Simulation summary

| crystal | symmetry | system | method | remark | result |
|---|---|---|---|---|---|
| NiF + H⁺ + 2e⁻ channel in the electron ionization of gas-phase NiHF | - | - | ωB97M-V//ωB97X-D3(BJ) | not checked against measurements | thermochemical threshold Eth(0 K) 16.21 eV |
| wurtzite-structure GaN with 50% of its cation sites occupied by In | - | stress-free, one quasi-random Ga24In24N48 cell, uniform polarization reversal through the layered hexagonal structure | r²SCAN+rVV10 | not checked against measurements | energy barrier for polarization reversal 372.0 meV per formula unit; energy difference between the reversed and initial states at fixed dopant positions 0.8 meV per formula unit; spontaneous polarization Ps (half the switched charge along c) 118.9 μC cm⁻² |
| non-crystalline InGaZnO₄ | - | O atom (neighbours Ga at 1.87 Å (which has 4 O), In at 2.09 Å (6 O), In at 2.13 Å (5 O), Zn at 2.31 Å (5 O)), defect-free, quenched sample 7, rearranged to a lower form, 1 eV broadening, energy scale calibrated to ZnO's measured peak | r²SCAN with a full core hole | such values missed their lab check; a learned potential made the glass | oxygen K-edge photoabsorption onset (defined by σ reaching 0.25 Mb) 532.26 eV; spectral centroid Ec of the oxygen K-edge absorption in the range 528 to 548 eV 538.58 eV; X-ray absorption peak energy Ep (O K edge, 1st of 2 peaks) 533.9 eV; energy of the 2nd of 2 peaks in the O K-edge XANES 538.7 eV |
| first transition state in the aqueous cleavage of the Si-F bond of Si(OH)3-F by water (helped by HF) | - | 3 further explicit waters, etchant at 1 mol/L, associative path; at this point: Si-O forms and 3 H transfers | B3LYP-D4/C-PCM | - | length of the Si–F bond to the leaving group 1.667 Å; modulus of the imaginary frequency ωi 562 cm⁻¹; Si-O distance (forming bond) 1.962 Å; ∠(incoming group···central atom–leaving group) 178 ° |
| the gas-phase dissociative ionization e⁻ + CoCp → Co + Cp⁺ + 2 e⁻ | - | - | CCSD(T)//ωB97X-D3(BJ) | not checked against measurements | thermochemical threshold Eth(0 K) 11.87 eV |
| an extra Rh atom in amorphous Si3N4 | - | charge 0, mean over cells | r2SCAN | a learned potential made the glass; the guest binds to a flaw of the glass in some cells | Rh Bader charge, initial configuration of migration -0.14 e; total magnetisation at the starting point of the migration path 1 Bohr magnetons; shortest interatomic distance to Rh in the initial state of migration 2.10 Å; glass strain energy at the initial minimum of the migration path 2.46 eV |
| single P dopant replacing a host atom 4.3 Å under the Rh(111) surface | - | - | rev-vdW-DF2 | - | height h of P above the top atoms of the bare surface -4.37 Å; Δr(P) relative to the lattice site 0.09 Å; distance between P and the closest Rh atom 2.60 Å; Bader charge on P -0.01 e; maximum relaxation distance of any host atom 0.03 Å |
| monoclinic HfO2 | P21/c | Te on O's site, on the O site with 4 Hf neighbours at a mean 2.20 Å, net spin 1 μB at charge +5 and 0 μB at charge +4, in a metastable form at charge +5 | DD-r²SCAN | it has rearranged away from the named sites; one charge is never the lowest (negative U); an unsure charge correction; such values missed their lab check | spectral width of the emission at T = 0 K (e⁻ capture, initial q = +5) 0.51 eV |
| gas-phase dissociative electron attachment e⁻ + GaCl(NEt2) → Ga(NEt2) + Cl⁻ | - | - | B2GP-PLYP-D3(BJ)//ωB97X-D3(BJ) | not checked against measurements | thermochemical threshold Eth(0 K) -1.04 eV |
| CH₃CH₂CF₂ + F⁺ + 2e⁻ channel in the electron ionization of gas-phase CF₃CH₂CH₃ | - | parent molecule: 1,1,1-trifluoropropane | B2GP-PLYP-D3(BJ)//ωB97X-D3(BJ) | this method's mean absolute error is over its lab check's limit | thermochemical threshold Eth(0 K) 22.71 eV |
| YGe₃ | Cmcm, no. 63 | r2SCAN structure, axes c < a < b | LAK + Boltzmann transport with a constant mean free path | the same calculation in r2SCAN missed its lab check; so anisotropic that a polycrystal's value can lie far from the mean | ordinary low-field Hall coefficient RH for B ∥ a at 295 K (negative for electrons) -2.51 ×10⁻¹⁰ m³/C; ordinary Hall coefficient R0 at 295 K in a weak field parallel to b (negative for electron-like carriers) 3.50 ×10⁻¹⁰ m³/C; initial slope dρ_H/dB of the ordinary Hall resistivity at 295 K for B ∥ c (negative if electron-like) 0.289 ×10⁻¹⁰ m³/C; direction-averaged ordinary low-field Hall coefficient RH at 295 K (negative for electrons) 0.426 ×10⁻¹⁰ m³/C |
| O_i in a-In-Ga-Zn-O (In:Ga:Zn = 4:1:1) | - | at a site where it rests at charge 0 as a peroxide ion, with O bonded to Ga at 1.94 Å, Zn at 2.11 Å, In at 2.47 Å, and O bonded to In at 2.25 Å, In at 2.29 Å, Fermi level at the conduction band minimum, against ½O2 | HISS | a learned potential made the glass; not checked against measurements, and a related check on crystals missed; one site in one model | formation energy in charge state 0 1.04 eV; formation energy in charge state -2 -1.34 eV |
| alpha-gallium mononitride | - | substitutional Au impurity at the Ga site, charge +1, 3 unpaired electrons, no free-carrier scattering, 1e20 defects/cm³, averaged over directions | PBEsol (partly with r²SCAN force constants) + T-matrix and Boltzmann transport | the same calculation in r2SCAN missed its lab check on dopants that give free carriers; leaves out scattering by the defect's spin or reorientation; from a small supercell, whose images affect the defect strongly | LTC at 300 K with the defect modelled solely by its mass difference ΔM 105 W/mK |
| clean Ru(0001) | - | reaction Hf(OtBu)4 → Hf(OtBu)3* + OtBu* (Hf(OtBu)4 = tetrakis(tert-butoxo)hafnium) at a full inhibitor layer of pyridine (bound by pyridine → pyridine*; 2.5 per nm²), 1.57 nm² cell | rev-vdW-DF2//r²SCAN+rVV10 | not checked against measurements; the inhibitors move aside, over an unknown barrier | ΔETS (vs. separated reactants) 1.32 eV; surface reaction barrier starting from the adsorbed state 2.29 eV; ΔE‡ shift of the TS level by the inhibitor (inhibited − uninhibited, best site on each) 2.98 eV; E(adsorbed products) − E(separated reactants) 0.54 eV |
| amorphous indium gallium oxide (In:Ga = 3:1 in atomic ratio) with interstitial hydrogen | - | charge +1, as a hydroxyl whose O is bonded to Ga at 1.94 Å, In at 2.29 Å, In at 2.35 Å, with the next O 2.44 Å from H | r2SCAN | a learned potential made the glass; this method's wavenumbers just missed their lab check | O-H stretching mode frequency (harmonic) 3571 cm⁻¹; O–H bond distance 0.978 Å; Bader charge of H 0.61 e |
| gas-phase reaction RuHF5 → RuF4 + HF | - | - | CCSD(T)//PBE0-D3(BJ) | not checked against measurements; a species has a lower, rearranged form | enthalpy of reaction at 298 K -241.3 kJ mol⁻¹ |